Calculated properties

## zirconium disilicide (space group Cmcm), diffusion of interstitial Ar, at the energy minimum Ar displaces one Si atom and sits on its lattice site
RPBE on rescaled r2SCAN geometries results
remark: not checked against measurements; the small cell strains the saddle, raising its energy; reaching this path from the most stable site may cost more
migration barrier for diffusion within the (010) plane (without zero-point energy): 0.71 eV
migration barrier for diffusion within the (010) plane (with zero-point energy from r2SCAN): 0.70 eV